* Mg2Er (#227): SevenNet-l3i5 (machine-learned potential) (remark: without LO-TO splitting) ω_max(Γ) 341 cm-1